Calculated properties

tetragonal MgAg2Zn2 [P4/mbm, no. 127]; r2SCAN; PDOS(E_F) of silver 4d orbitals per eV per atom of Ag: 0.022; PDOS(E_F) of zinc 3d orbitals per eV per atom of Zn: 0.003
orthorhombic NbCrB [Pnma, no. 62]; r2SCAN; stiffness coefficient c44: 201 GPa; stiffness coefficient c55: 174 GPa; stiffness coefficient c66: 218 GPa
orthorhombic HfPd5Au6 [Immm, no. 71]; r2SCAN; interband part of Im ε(ω) at a photon energy of 0.5 eV: 86; interband part of Im ε(ω) at a photon energy of 0.75 eV: 42; interband part of Im ε(ω) at a photon energy of 1 eV: 33; interband part of Im ε(ω) at a photon energy of 1.25 eV: 28; interband part of Im ε(ω) at a photon energy of 1.5 eV: 27; interband part of Im ε(ω) at a photon energy of 2 eV: 20
triclinic Ca3LaCr2Ti2O12 [P1, no. 1]; r2SCAN+U; average Bader volume per Ca atom: 11.4 Å3; average Bader volume per La atom: 16.6 Å3; average Bader volume per Cr atom: 7.0 Å3; average Bader volume per Ti atom: 6.6 Å3; average Bader volume per O atom: 12.1 Å3
triclinic C13H13NO3 [P-1, no. 2]; r2SCAN+rVV10; m_e* (3° from [110]): 2.0 m_e; m_e* (11° from [1−10]): 30 m_e
orthorhombic Ba2MnInS5 [Cmc21, no. 36]; r2SCAN+rVV10; hole effective mass along a: 2.1 m_e; b-axis hole effective mass: 13 m_e; c-axis hole effective mass: 38 m_e
tetragonal Nb9Ni4Si [I4/mcm, no. 140]; r2SCAN; Nb 4d orbital occupancy per atom: 4.3; barycentre of the filled part of the Nb 4d band referenced to the Fermi energy: -2.22 eV; Ni 3d orbital occupancy per atom: 8.7; barycentre of the filled part of the Ni 3d band referenced to the Fermi energy: -2.32 eV; Si 3p orbital occupancy per atom: 2.8; barycentre of the filled part of the Si 3p band referenced to the Fermi energy: -3.86 eV
tetragonal SrRh2Cu4 [I4/mmm, no. 139]; r2SCAN; volume magnetization μ_0M: 0.13 T; degree of spin polarisation at the Fermi energy: 4 %
rhombohedral Li4Pb3O8 [R-3m, no. 166]; HSE06; computed smallest direct band-gap energy E_g,dir: 2.37 eV; computed E_g^SOC: 2.38 eV; computed direct band gap with SOC: 2.38 eV
tetragonal HfZrSb [P4/nmm, no. 129]; r2SCAN; interband part of Im ε(ω) at a photon energy of 0.5 eV: 52; interband part of Im ε(ω) at a photon energy of 0.75 eV: 29; interband part of Im ε(ω) at a photon energy of 1 eV: 27; interband part of Im ε(ω) at a photon energy of 1.25 eV: 23; interband part of Im ε(ω) at a photon energy of 1.5 eV: 17; interband part of Im ε(ω) at a photon energy of 2 eV: 20
orthorhombic YMoN3 [Ama2, no. 40]; r2SCAN; m_e* (DOS): 1.6 m_e; effective density of states in the conduction band at 300 K: 4.9e+19 cm⁻³; spacing of the two lowest CBs: 0.93 eV; m_h*: 1.0 m_e; DOS effective mass m*_DOS (holes): 3.2 m_e; effective valence band density of states (300 K): 1.4e+20 cm⁻³
Ba2PuO3N [Immm]; r2SCAN; hole effective mass along a: 30 m_e; c-axis hole effective mass: 32 m_e; b-axis hole effective mass: 41 m_e
LaY5Sb6 [C2/m]; r2SCAN+rVV10; bulk modulus K: 64 GPa
tetragonal Hf4GeP [P4/mcc, no. 124]; r2SCAN; interband part of Im ε(ω) at a photon energy of 0.5 eV: 48; interband part of Im ε(ω) at a photon energy of 0.75 eV: 28; interband part of Im ε(ω) at a photon energy of 1 eV: 24; interband part of Im ε(ω) at a photon energy of 1.25 eV: 23; interband part of Im ε(ω) at a photon energy of 1.5 eV: 22; interband part of Im ε(ω) at a photon energy of 2 eV: 21
monoclinic La2YScP4 [P2/m, no. 10]; r2SCAN; interband part of Im ε(ω) at a photon energy of 0.5 eV: 1.7; interband part of Im ε(ω) at a photon energy of 0.75 eV: 8.6; interband part of Im ε(ω) at a photon energy of 1 eV: 11; interband part of Im ε(ω) at a photon energy of 1.25 eV: 10; interband part of Im ε(ω) at a photon energy of 1.5 eV: 11; interband part of Im ε(ω) at a photon energy of 2 eV: 9.1
RbAgSn2Br6 [R3]; r2SCAN+rVV10; m_e* (DOS): 3.6 m_e; effective density of states in the conduction band at 300 K: 1.7e+20 cm⁻³; spacing of the two lowest CBs: 0.14 eV; m_h*: 0.45 m_e; DOS effective mass m*_DOS (holes): 0.43 m_e; effective valence band density of states (300 K): 7.2e+18 cm⁻³
monoclinic KNaZrSe3 [C2/c, no. 15]; r2SCAN+rVV10; m_e* (5° from [10−1]): 0.65 m_e; m_e* (4° from [101]): 1.8 m_e; conduction-band effective mass along b: 2.1 m_e
orthorhombic Ba5NbN5 [Pbcm, no. 57]; r2SCAN; bulk modulus K: 66 GPa
monoclinic NaGdAs2O7 [C2, no. 5]; r2SCAN; Gd 5d orbital occupancy per atom: 1.1; centre of gravity of the occupied Gd 5d states with respect to the top of the valence band: -2.62 eV; Gd 4f orbital occupancy per atom: 7.1; centre of gravity of the occupied Gd 4f states with respect to the top of the valence band: -1.69 eV; As 4s orbital occupancy per atom: 0.5; centre of gravity of the occupied As 4s states with respect to the top of the valence band: -8.13 eV
FeRuSi2 [P4/mmm], 99Ru Mössbauer spectrum; r2SCAN; δ_IS (Ru, rel. to Ru metal): -0.40 mm/s; nuclear quadrupole coupling constant of ruthenium: -0.21 mm/s; principal EFG component V_zz at the Ru site: -2.67 ×10²¹ V/m²; electric field gradient asymmetry η at the ruthenium nucleus: 0.65
monoclinic CeZrTaN3 [P21/m, no. 11]; r2SCAN; magnitude of C_Q(Ta): 614 MHz; highest Ta NQR frequency: 129 MHz
Mn3CrTe4 [P-3m1]; r2SCAN; Cr–Te nearest-neighbor distance: 2.85 Å; Mn–Te nearest-neighbor distance: 2.90 Å
monoclinic In3Ga2Bi2 [C2/m, no. 12]; r2SCAN+rVV10; mean atoms-in-molecules (AIM) charge on In: 0.29 e; mean atoms-in-molecules (AIM) charge on Ga: -0.05 e; mean atoms-in-molecules (AIM) charge on Bi: -0.38 e
Rb2Y2ZrSe6 [C2/m]; r2SCAN+rVV10; b-axis hole effective mass: 0.46 m_e; hole effective mass along a: 0.47 m_e; hole effective mass perpendicular to the ab plane: 13 m_e